DFT results

* β-CSi, Co at the Si position: DD-RSH-CAM closest cobalt–carbon distance, charge state +1 2.02 angstrom, displacement of Co from the lattice site in charge state +1 0.00 angstrom, closest cobalt–carbon distance, charge state 0 1.99 angstrom, displacement of Co from the lattice site in charge state 0 0.03 angstrom, closest cobalt–carbon distance, charge state -1 2.00 angstrom, displacement of Co from the lattice site in charge state -1 0.00 angstrom